Formula, Symmetry, Case, Functional, Result
SrAg3GaSe4, "Fdd2, No. 43", -, r²SCAN, cell volume per atom 23.7 A^3/atom
La5Cr5O14, "C2, No. 5", -, r2SCAN+U, magnetization M 0.00 μ_B/atom
Ba4Mo2ReO12, R-3m, -, r2SCAN+U, cell volume per atom 13.9 A^3/atom
Mn3CoGa2, "Cmmm, No. 65", -, r²SCAN, bulk modulus B_0 109 GPa
NaC4O3N2H4Br, "C2/c, No. 15", -, r²SCAN, bulk modulus B_0 19 GPa
Nb3O, "R-3c, No. 167", -, r²SCAN, mass per unit volume 8.22 g cm⁻³; energy relative to competing phases 142 meV per atom; cohesive energy of the solid 6.50 eV/atom; electronic density of states at the Fermi level N(E_F) 0.62 per eV per atom
Ti2TaC, "P2_1/m, No. 11", -, r²SCAN, mass per unit volume 8.27 g cm⁻³; energy relative to competing phases 100 meV per atom; cohesive energy of the solid 6.70 eV/atom; electronic density of states at the Fermi level N(E_F) 0.70 per eV per atom
NbW3O8, "Fmmm, No. 69", -, r2SCAN+U, cell volume per atom 11.8 A^3/atom
CuSiO3, Pmma, "u: 9.4, double counting: following, bands: r2scan, kelvin: 600", "r2SCAN+DMFT at 600 K with U = 9.4 eV, paramagnetic", largest screened local moment along one axis from paramagnetic DMFT 0.86 μ_B; maximum instantaneous local moment along a single axis (DMFT) 0.94 μ_B
CsLiFeCrV2O9, "P2_1/m, No. 11", "double counting: following, kelvin: 600", PBEsol+DMFT at 600 K, magnetic-ion contribution to the states at the poorer edge of the DMFT gap (0 if there is no gap or a wide band sets it) 2 %
LiCrN2, "I-42d, No. 122", "j: 0.2, double counting: following, bands: r2scan, kelvin: 600", "r2SCAN+DMFT at 600 K with J = 0.2 eV, paramagnetic", theoretical paramagnetic-phase band gap from dynamical mean-field theory 0.0 eV; mass renormalisation factor within DMFT 1.26; Sommerfeld coefficient γ per formula unit from DMFT 8.2 mJ/(mol K²); largest screened local moment along one axis from paramagnetic DMFT 0.26 μ_B; maximum instantaneous local moment along a single axis (DMFT) 1.66 μ_B
Sc2Au4ZnAl, P4/mmm, -, r²SCAN, magnetization M 0.00 μ_B/atom